Simulation summary

Within r²SCAN+rVV10, a surface O atom (bonded to Ga, and to Ta of the adsorbate; 0.6 Å above the adsorbate-free surface's top heavy atom) beside the adsorbed product of the step O-H* + O-Ta(NtBu)(NEt2)2* → (O)2Ta(NtBu)(NEt2)* + HNEt2 (earlier: Ta(NtBu)(NEt2)3 binds at O-H and loses NEt2 as HNEt2) on a-InGaZnO4 with OH coverage of 6.9 nm⁻² (areal coverage of 0.86 per square nanometer) (remark: one small patch, and a learned potential made the glass; the surface is metastable, as it has a lower form; the product may have lower forms) is found to have a bond length O-Ga of 1.80 Å and a bond length O-Ta (to the adsorbate) of 1.95 Å.